compound & symmetry & case & functional & remark & result \\
\hline
ZnAgPd$_2$ & Fm$\bar{3}$m & neutral Pd on the Ag site (PdAg), vs. pure elements, 32 atoms/cell & hybrid DFT (HSE06) & doubtful: it includes the strain energy of another functional's geometry & formation energy -0.11 eV \\
CaAgGe2 & P21/m & (010) surface, 4.2 Å film & vdW-DF2 & - & density of states within about 0.2 eV of the Fermi level 0.775 states/eV per atom \\
zinc germanate & I$\bar{4}$2d & - & WC & doubtful: it includes the strain energy of another functional's geometry & formation energy -1.56 eV per atom \\
ordered Cd$_{0.75}$Hg$_{0.25}$Se$_{0.75}$Te$_{0.25}$ & P3m1 & neutral Cd self-interstitial ($\mathrm{Cd_{i}}$), 32 atoms/cell & DFT (r2SCAN) & - & largest shift of a host atom 2.811 Å \\
ScPt2 & Fddd & Ni substituting for Pt (next to 6 Pt and 6 Sc), 1 in 16 & hybrid DFT (HSE06) & - & density of states within about 0.4 eV of the Fermi level 0.283 states/eV per atom \\
Cu4Hg2Ge2Te3S5 & Pm & - & DFT (PBEsol) & - & volume 22.5 Å³ per atom \\
(001) SnNiLaSi surface & Cmcm & thickness t = 6.5 Å & DFT (r2SCAN) & - & density of states within about 0.2 eV of the Fermi level 0.761 states/eV per atom \\
ScRhIn5 & P4/mmm & Nb substituting for Sc, 1 in 4 & HSE03 & - & density of states within about 0.4 eV of the Fermi level 0.326 states/eV per atom \\
Ba2BiNbO6 & R3 & neutral Nb interstitial, 30-atom cell & DFT (LDA) & doubtful & net spin moment of the cell 0.111 μB; largest spin moment on one atom 0.055 μB \\
Y2Ni3TiGe4 & C222 & Si substituting for Ge (site 1 of 3), 1 in 12 & hybrid DFT (HSE06) & - & density of states within about 0.4 eV of the Fermi level 0.311 states/eV per atom \\
Mg4ZnSe5 & R3m & (11-20) surface, 4.1 Å film & DFT (PBEsol) & - & surface energy 0.40 J/m² \\
(11$\bar{2}$0) ScYCSe surface & R3m & thickness t = 8.9 Å & PET-OMat-S (machine-learned potential) & - & surface energy 1.18 J/m² \\
Ga$_5$Ba$_3$ & P6$_3$/mmc & La replacing Ba (LaBa) (18-fold site), 1/12 substitution & PET-MAD-S 1.6 (machine-learned potential) & - & substitution energy 0.69 eV \\
MnNb$_2$Si$_2$ & P4/mbm & - & DFT (r2SCAN) & not the ground state & density of states within about 0.2 eV of the Fermi level 0.387 states/eV per atom; spin polarisation near the Fermi level 42.41 %; largest spin moment on one atom 3.460 μB \\
(10$\bar{1}$0) Sn$_3$Rh$_2$IrSc$_3$ surface & P$\bar{6}$2m & thickness t = 6.4 Å & hybrid DFT (HSE06) & - & calculated band gap 0.00 eV \\
GaMnNi$_2$ & I4/mmm & - & DFT (PBEsol) & - & volume 11.6 Å³ per atom \\